DFT results

According to B3LYP-D4/C-PCM with no outer waters, the neutral complex [Ca(C$_{3}$H$_{2}$O$_{4}$)(H$_{2}$O)$_{7}$] in water (square antiprismatic, singlet, ligand bound by 1 carboxyl O; ligand, in any protonation state: malonate) has a bond length from Ca to the ligand's carboxyl O of 2.377 Å, a shortest bond length from Ca to water of 2.479 Å and a longest bond length from Ca to water of 2.522 Å.